Computed values

With DFT-HSE06, we obtain for a substitutional N impurity at the O site (N_O) in low quartz (silica) (charge +1, spin 1, about C1 symmetry, nucleus: O with 2 Si at 1.58 to 1.63 Å, 2.67 Å from the atom with the most spin) (remark: HSE06, which gave the structure, may spread the hole too far) a net p spin on the atom (in its PAW sphere) of 0.038 electrons.
Calculations on a substitutional Ti impurity at the Zr site (Ti_Zr) in monoclinic zirconia (P21/c, monoclinic) (charge +1, spin 1/2, about C1 symmetry, nucleus: O with 3 Zr at 2.04 to 2.17 Å, 2.77 Å from the atom with the most spin) with DFT-HSE06 (remark: a lower, rearranged state exists) yield a net p spin on the atom (in its PAW sphere) of 0.029 electrons.